Task: estimate the optB88-vdW//rev-vdW-DF2 result for the reaction TiCl4(g) + 8 SiH3Cl(g) → TiSi2(s) + 6 SiCl2(g) + 12 H2(g) (remark: this method missed its lab check, putting depositions too far uphill).
Answer: electronic reaction energy 8.15 eV, reaction free energy with each gas at 1 bar (200 °C) 2.27 eV, reaction free energy with each gas at 1 bar (300 °C) 1.19 eV and reaction free energy with each gas at 1 bar (400 °C) 0.09 eV

Q: What does harmonic transition-state theory on optB88-vdW//rev-vdW-DF2 give for the reaction Ru(dmbd)(CO)3* → Ru(CO)3* + dmbd* on Ru(0001) precovered with 0.6 dmbd per nm² (1.59 nm² cell, dmbd: 2,3-dimethylbutadiene) (remark: the same calculation in rev-vdW-DF2 missed its lab check on clean surfaces' barriers; DFT didn't follow the whole path; may be too fast, as any rise to the separated fragments isn't counted)?
A: The log10 of the reaction probability per collision from the gas (300 °C, if the layer doesn't block it) is 0.0.

Q: What does optB88-vdW//rev-vdW-DF2 give for CH2NCCH adsorbed on the Ni/Si termination of NiSi(111) (remark: the same calculation in rev-vdW-DF2 missed its lab check on binding energies)?
A: The harmonic free energy of adsorption at 10 Pa (200 °C) is -2.08 eV, the harmonic free energy of adsorption at 10 Pa (300 °C) is -1.76 eV and the harmonic free energy of adsorption at 10 Pa (400 °C) is -1.45 eV.

Q: What does rev-vdW-DF2 on r²SCAN+rVV10 geometries give for the reaction Si-H + HCl → Si-Cl + H2 of one molecule with one Si-H bond in hydrogenated amorphous silicon carbonitride (SiCN:H) with 39% H (modelled as Si36N22C28H54) (lowest found in a search over such bonds) (remark: barely checked against measurements; the glass is a bond-switching model; probably about 0.2 eV too low, to judge by coupled cluster on molecules)?
A: The transition-state energy (relative to the free gas and the empty glass) is 0.51 eV.

Q: What does r²SCAN + T-matrix and Boltzmann transport give for a substitutional Mo atom in Ge-I (neutral charge state, spin moment 2 μB, defect density 1×10²⁰ cm⁻³) (remark: this method missed its lab check; leaves out scattering by the defect's spin or reorientation)?
A: The lattice thermal conductivity at 300 K (free paths limited by boundaries to 20 nm) is 6.95 W/(m K), the lattice thermal conductivity at 300 K (free paths limited by boundaries to 100 nm) is 13.6 W/(m K) and the lattice thermal conductivity at 300 K (free paths limited by boundaries to 1000 nm) is 23.5 W/(m K).

Task: estimate the HSE06 result for a pair made of P substituting for N and the F interstitial in wurtzite GaN (minimum-energy configuration at every charge state) (remark: not checked against measurements).
Answer: relaxation volume (charge +1, Fermi level at the valence band top) 22.0 Å³, relaxation volume (charge +1, Fermi level at the conduction band bottom) 28.1 Å³, slope of the formation energy with tensile biaxial strain in the (001) plane (charge +1, Fermi level at the valence band top) -381 meV/%, slope of the formation energy with tensile strain under uniaxial stress along [100] (charge +1, Fermi level at the valence band top, minimum over orientations) -160 meV/% and slope of the formation energy with tensile strain under uniaxial stress along [100] (charge +1, Fermi level at the valence band top, maximum over orientations) -114 meV/%

Task: estimate the r²SCAN result for an O atom (neighbours Ga at 1.83 Å (which has 4 O), Ga at 1.85 Å (4 O), Ga at 2.10 Å (5 O); 3.38 Å from the defect) at an O vacancy holding one H (charge +1; as H on metal; the missing O was bonded to 3 Ga; nearest metals Ga at 1.8 Å, Ga at 1.9 Å, Ga at 2.4 Å, Ga at 3.3 Å and Ga at 3.6 Å) in Ga2O3 in the amorphous phase (remark: such values missed their lab check; a learned potential made the glass).
Answer: quadrupole coupling C_Q of ¹⁷O 4.87 MHz and field-gradient asymmetry η 0.45

Q: What does r²SCAN+rVV10 give for a shorted capacitor of wurtzite GaN (0001) between Mo-ended MoN(0001) electrodes (8 cation planes thick, NiAs-type MoN strained to fit the film, single domain, planes counted from the interface that the polarization points away from) (remark: not checked against measurements; an interface reacted)?
A: The mean cation Bader charge in cation plane 1 is 1.57 e, the mean cation Bader charge in cation plane 2 is 1.62 e, the mean cation Bader charge in cation plane 3 is 1.62 e, the mean cation Bader charge in cation plane 4 is 1.62 e, the mean cation Bader charge in cation plane 5 is 1.62 e and the mean cation Bader charge in cation plane 6 is 1.62 e.

Task: estimate the transition-state theory on rev-vdW-DF2//r²SCAN+rVV10 result for the reaction AsH2C(CH3)3(g) → AsHC(CH3)3* + H* (dissociative adsorption; AsHC(CH3)3 goes to the Si atom and H to the Ge atom) at neighbouring atoms of two dimers in one row (bare Si and bare Ge) on clean Si(001) 2×1 (surface supercell of 2.36 nm²) (remark: r2SCAN+rVV10 missed its lab check on barriers; a state with two lone dangling bonds may have a lower, spin-polarized form).
Answer: log10 of the rate constant of crossing the barrier in s⁻¹ (from the adsorbed state, 400 °C) 10.0, log10 of the rate constant of crossing the barrier in s⁻¹ (from the adsorbed state, 600 °C) 10.7, log10 of the rate constant of crossing the barrier in s⁻¹ (from the adsorbed state, 800 °C) 11.1 and log10 of the rate constant of crossing the barrier in s⁻¹ (from the adsorbed state, 1000 °C) 11.4

Q: What does r²SCAN + Boltzmann transport with a constant mean free path give for SrCdGe (Pnma) (r²SCAN meta-GGA geometry, axes labelled c, a, b from longest to shortest) (remark: not checked against measurements; its Fermi surface is small, so slight doping could change this greatly)?
A: The transverse orbital magnetoresistance Δρ/ρ (averaged over three axes, with field times mean free path at 100 T nm) is 6.8 %, the transverse orbital magnetoresistance Δρ/ρ (averaged over three axes, with field times mean free path at 1000 T nm) is 180 %, the longitudinal orbital magnetoresistance Δρ/ρ (averaged over three axes, with field times mean free path at 100 T nm) is 2.4 % and the longitudinal orbital magnetoresistance Δρ/ρ (averaged over three axes, with field times mean free path at 1000 T nm) is 20 %.

Q: What does LDA give for charge-compensated Sc-doped tetragonal ZrO2 (P42/nmc) with Sc on 6.25% of cation sites and vacancies on 1.56% of O sites (-2% biaxial strain relative to the polar phase's (001) plane, lowest-energy orientation for this phase, one Zr30Sc2O63 SQS cell) (remark: the same calculation in r2SCAN+rVV10 missed its lab check)?
A: The mean static permittivity (at fixed strain) is 33.7, the static permittivity normal to the film (at fixed strain, with its fourfold axis in the film's plane) is 41.8, the lowest principal static permittivity (at fixed strain) is 21.3, the middle principal static permittivity (at fixed strain) is 37.7 and the highest principal static permittivity (at fixed strain) is 42.1.

Q: What does r²SCAN+rVV10 give for a surface Mo atom (bonded to 2 O and 10 Mo, and to N of the adsorbate; 1.0 Å below the adsorbate-free surface's top heavy atom) beside intact adsorbed SiMe2(NMe2)2 on half-monolayer (2×1) phase of O in triply coordinated sites on Mo(110) (coverage = 0.89/nm2)?
A: The shortest bond length Mo-O is 2.08 Å, the longest bond length Mo-O is 2.10 Å, the shortest bond length Mo-Mo is 2.55 Å, the longest bond length Mo-Mo is 3.27 Å and the bond length Mo-N (to the adsorbate) is 2.40 Å.

Q: What does harmonic transition-state theory on rev-vdW-DF2 give for the elementary step *Hf(NH2)Br → *Hf(HBr)(NH) on the Hf/N-terminated (100) surface of HfN (remark: this method missed its lab check on barriers; the program warned about an electronic state; probably too high; only an estimate, as no saddle converged)?
A: The log10 of the forward rate constant in s⁻¹ (200 °C) is -16.1, the log10 of the forward rate constant in s⁻¹ (300 °C) is -10.7 and the log10 of the forward rate constant in s⁻¹ (400 °C) is -6.8.

Task: estimate the LAK on r²SCAN geometries result for an In atom (bonded to 6 O; 3.77 Å from the defect) at an O vacancy (charge +2; the missing O was bonded to 2 In and 1 Ga; nearest metals Ga at 2.4 Å, In at 2.5 Å, In at 2.5 Å, Ga at 3.0 Å and Zn at 3.1 Å) in InGaZnO4 in the amorphous phase (remark: such values missed their lab check, which had only other elements; a learned potential made the glass).
Answer: quadrupole coupling C_Q of ¹¹⁵In -198 MHz

Q: What does rev-vdW-DF2//r²SCAN+rVV10 give for the reaction O-H* + TaCl5 → O-TaCl4* + HCl (first ligand exchange) on α-cristobalite SiO2(101) with single silanols (one OH per surface Si) at 4.9 per nm² (surface supercell of 1.63 nm²) (remark: r2SCAN+rVV10 missed its lab check on barriers)?
A: The activation barrier (from the adsorbed state) is 0.45 eV, the transition-state energy (relative to the separated reactants) is -0.48 eV, the reverse barrier (from an intermediate) is 0.48 eV and the overall barrier (largest rise from any state to a later one, desorption included) is 0.50 eV.

Task: estimate the r²SCAN+rVV10 result for one NO molecule in hydrogenated amorphous SiCN with 21 atomic percent hydrogen (simulated as Si46N32C26H28) (transition state of the bottleneck hop in one glass model, through a ring of 11 Si, 7 C and 4 N, centred 1.89 Å from the closest atom of the undistorted host, tightest contact 2.05 Å from guest O to host H) (remark: the glass is a bond-switching model; the search can miss sites where the gas takes an electron or reacts; for the intact gas, which may also react with the glass).
Answer: Bader charge of the molecule -0.12 e, share of the free molecule's spin that stays on it 0.95, bond length in the molecule 1.173 Å, largest displacement of an atom of the glass 0.55 Å and strain energy of the glass 0.24 eV